First-principles data

Ag₂HgAuF₈ (P1̄)
functional: HSE
calculated band gap in one spin channel: 2.91 eV

Fr₃Rb₂(O₂)₄ (C2/m)
functional: HSE
calculated band gap in one spin channel: 4.34 eV